* CdTe0.9375Se0.0625/InSb0.875As0.125 interface, (110) orientation, at the in-plane lattice constant of InSb0.875As0.125: HSE06+SOC (remark: a layer has next to no gap; this method failed a lab check: barrier for electrons) barrier height for electrons going from the first layer to the second layer -0.560 eV
* crystalline WC on amorphous HfSiO4: DFT (r2SCAN) (remark: a learned potential made the glass) separated-electrode WF 4.207 eV, unrelaxed work of separation 1.045 J/m2